Formula; Space group; System; Method; Mean density of states in a window of roughly ±0.4 eV centred on EF [states/eV per atom]
cubic LaAg4Zn; F-43m, No. 216; lithium-for-silver substitution, 1 of 16 replaced; HSE06; 0.384
rhombohedral Mg3ZrCu4; R-3m, No. 166; -; r²SCAN+SOC; 0.417